Calculated properties

Q: What does PBE give for monoclinic NaBiZrTiO6 in Cm (remark: doubtful)?
A: The effective mass of electrons is 2.36 m_0.

Task: estimate the SevenNet-0 (machine-learned potential) result for LaY in P-6m2.
Answer: G_Hill 4.74 GPa, polycrystalline Young's modulus (Hill) 13.53 GPa, elastic constant C11 37.13 GPa, elastic constant C12 28.09 GPa, elastic constant C13 28.27 GPa and elastic constant C33 36.11 GPa

Task: estimate the PBE0@PBE result for the (010) surface of Al3BP4 in Cm (5.6 Å film).
Answer: calculated minimum direct band gap 2.224 eV

Q: What does PBEsol give for a (001) slab of orthorhombic Sc2AlN3 in Immm (9.2 Å thick layer)?
A: The IP is 3.3 eV.

Q: What does PBE give for a (010) film of PtZnGa8 (about 12 Å thick (on the ordered crystal's own axes), with Ge for the outermost Ga)?
A: The average nearest-neighbor distance is 2.619 Å, the distance between the outermost atomic planes is 9.216 Å and the nearest-neighbour distance from a substitution site to the rest of the slab is 2.663 Å.

Task: estimate the r2SCAN result for rhombohedral GaBAs2 in R3m.
Answer: calculated widest gap in the density of states around E_F 0.591 eV and calculated HOMO-LUMO energy gap ΔE_HL 0.591 eV

Q: What does PET-OMat-S+D3(BJ) (machine-learned potential) give for tetragonal CuCd2ScS4 in I-42m?
A: The elastic constant C44 is 18.99 GPa, the max. Γ phonon freq. (computed cell) is 347.7 cm^-1, the ν_H is 0.409, the polycrystalline longitudinal sound velocity is 4.486 km/s, the polycrystalline transverse sound velocity is 1.757 km/s and the Debye temperature from elastic constants is 209.5 K.

Q: What does PBEsol give for a (10-10) slab of hexagonal CoAg in P63/mmc (6.9 Å thick layer)?
A: The average nearest-neighbor distance is 2.474 Å, the distance between the top and bottom atomic planes of the slab is 4.981 Å and the minimum interatomic distance is 2.299 Å.